{"compound": "Ru self-diffusion along the coincidence interface of Ru(0001) with Ti-terminated TiN(111)", "system": "matched at 16:13 surface cells, rotated by 13.9°, TiN strained by 0.3% and 0.3%", "method": "PBEsol", "remark": "the same calculation in r2SCAN missed its lab check; an idealized interface", "migration barrier of the Ru vacancy (along [2-1-10]) [eV]": 2.38, "migration barrier of the Ru vacancy (along [01-10]) [eV]": 2.38, "migration barrier of the Ru self-interstitial (along [2-1-10]) [eV]": 1.52, "migration barrier of the Ru self-interstitial (along [01-10]) [eV]": 1.52}